Calculated properties

Within r2SCAN meta-GGA, Ag3SnTe4 (I-42m) is found to have a compression modulus of 43 GPa. Al8Mn4Nd (No. 139) was studied in r2SCAN meta-GGA, where its compression modulus equals 93 GPa. Within r2SCAN meta-GGA, As2FeTi3 (No. 115) is found to have a compression modulus of 146 GPa. Within r2SCAN meta-GGA, Fe2ScSi2 (No. 57) is found to have a compression modulus of 147 GPa.